{"formula": "stepped silicon (001)-(2×1) surface, nonrebonded SB edge structure, all other surface sites capped by H", "case": "reaction SiCl2(g) → SiCl2* (addition to dangling bonds; the Si atom bridges the two sites) at two neighbouring atoms of a step's edge (bare Si and bare Si), 4.73 nm² supercell", "xc": "r2SCAN+rVV10", "zero-point energy correction to the reaction energy from the separated reactants to the product [eV]": 0.07}